First-principles data

crystal; space group; system; method; remark; result
cadmium zirconate; Pnma, No. 62; under 10 GPa; vdW-DF2; -; volume 13 Å³ per atom
CaFeRhP2; F222; I-4m2 order; GGA-PBEsol; doubtful: it relaxed to a cell whose proportions differ from the given one's by over 8%; volume 15 Å³ per atom
V-Ir-Zn compound V2Ir3Zn; P4/mmm, No. 123; -; vdW-DF-cx; -; calculated band gap 0.0 eV
lead selenide (Pb2Se3); R-3c, No. 167; +1% (0001) biaxial strain; r²SCAN+rVV10; -; "lattice constant a 7.382 Å; lattice constant c 19.48 Å; density 7.058 g/cm³; mean distance to the nearest neighbour 2.880 Å; shortest distance from Se to its first shell of neighbours 2.880 Å; longest distance from Se to its first shell of neighbours 2.980 Å"
Y2VAsO8; I-4; -; r²SCAN0; -; "calculated smallest direct gap 5.706 eV; median energy of the optical transitions 11.25 eV"
Ta8Co3NiAl12; R-3m; at 2.5 GPa; r2SCAN meta-GGA; -; volume 14 Å³ per atom
C5FeO5; C2/c; at 0.5 GPa; DD-PBE0; -; calculated band gap 6.7 eV
Fe2Co; P-3m1; +1.2% biaxial strain in the (0001) plane; TM; -; "density of states within about 0.2 eV of the Fermi level 0.504 states/eV per atom; mean Fermi velocity 4.958 10⁵ m/s; spin polarisation near the Fermi level -38.16 %; largest spin moment on one atom 2.553 μB"
cesium thallium fluoride (Cs3TlF4); R3m, No. 160; -; SevenNet-l3i5 (machine-learned potential); -; formation energy -2.5 eV per atom
Ta-Fe-Al-Ga compound Ta6FeAlGa; P-6, No. 174; under uniaxial strain of +0.5% in the [0001] direction; r2SCAN meta-GGA; -; calculated band gap 0.0 eV
Ti-Mo compound Ti3Mo4; I4/mmm, No. 139; +1.6% (001) biaxial strain, out-of-plane dimension fixed; HSE06 hybrid DFT; -; "density of states within about 0.2 eV of the Fermi level 0.732 states/eV per atom; energy relative to the unstrained cell 11.17 meV/atom; mean in-plane stress, positive in tension 6.957 GPa"
TaRhCoPt; Pmmm; -; GGA-PBEsol; -; "density of states within about 0.2 eV of the Fermi level 0.528 states/eV per atom; mean Fermi velocity 3.266 10⁵ m/s; spin polarisation near the Fermi level -20.88 %; shear modulus (Hill average) 156.6 GPa; Young's modulus (Hill average) 396.2 GPa; largest spin moment on one atom 0.671 μB"
cesium rubidium nickel fluoride (CsRbNiF5); Imm2, No. 44; -; WC; -; largest spin moment on one atom 0.752 μB
ordered Mg0.5Cd0.25Hg0.25Te; I-4, No. 82; +1.5% (001) biaxial strain; HSE06 hybrid DFT; -; "calculated smallest direct gap 1.820 eV; hole mass (harmonic mean over directions) 0.331 m_e; energy relative to the unstrained cell 1.816 meV/atom; mean in-plane stress, positive in tension 0.578 GPa"
GeBi2Se2Te2; R-3m, No. 166; -; GGA-PBEsol; -; volume 27 Å³ per atom
Au-Sn compound Au2Sn; Fm-3m, No. 225; -; SCAN; -; formation energy 0.0 eV per atom
As3SeS2Cl3; P1, No. 1; P1 chemical order, 40% hetero-pairs; PET-OMat-S (machine-learned potential); doubtful: it includes the strain energy of another functional's geometry; formation energy -0.3 eV per atom
lanthanum palladium aluminum silicide (La2Pd4Al3Si); P-4m2, No. 115; +2.4% (100) biaxial strain; optB88-vdW; -; density of states within about 0.2 eV of the Fermi level 0.640 states/eV per atom
InSb3S3Te3; Pm, No. 6; -; r²SCAN+D3(BJ); -; "density 5.516 g/cm³; mean distance to the nearest neighbour 2.699 Å; lattice constant a 7.034 Å; lattice constant b 4.065 Å; lattice constant c 10.37 Å; β of the conventional cell 103.2 °"
chromium(II) oxide; P4_2/mmc, No. 131; -0.8% (001) biaxial strain; SCAN0; -; magnetic moment 0.0 μB per atom
C2H8FN4O4P; Cc, No. 9; under uniaxial strain of -0.5% in the [001] direction; HSE06+D3; -; electron effective mass 3.20 electron masses
Mg2Au2Ga; Immm; +2% biaxial strain in the (010) plane; BLYP; doubtful: it relaxed to a cell whose proportions differ from the given one's by over 8%; calculated band gap 0.0 eV
Lu3PdNi2; P4/mmm; -2% biaxial strain in the (100) plane; PBEsol+DMFT; -; "largest lasting moment of a d shell in the paramagnet 0.068 μB; largest instantaneous moment of a d shell 1.009 μB; mass enhancement of the quasiparticles 1.130"
ordered CsSbTe0.5Se1.5; P1, No. 1; -; DFT-LDA; -; electron effective mass 0.61 electron masses